SnPd₂Mg (Fm3̄m)
functional: r2SCAN
calculated band-gap energy: 0.00 eV